First-principles data

Formula	Space group	Case	Method	Remark	Result
tetragonal PtAu<sub>4</sub>	I4/m	(101) surface, d<sub>slab</sub> = 3.4 Å	DFT-HSE06	doubtful: it includes the strain energy of another functional's geometry	surface energy per unit area 1.16 J m⁻²
trigonal ZrPtS<sub>3</sub>Te	P3m1	vanadium atom occupying a Pt lattice site, substituted fraction x = 1/4	r²SCAN+rVV10	-	calculated E<sub>gap</sub> (HOMO-LUMO) 0.000 eV